{"compound": "CPSc₃", "space_group": "Cmcm", "system": "(110)-oriented surface, thickness t = 13.3 Å", "method": "AM05", "remark": "doubtful: it includes the strain energy of another functional's geometry", "surface energy per unit area [J m⁻²]": 1.92}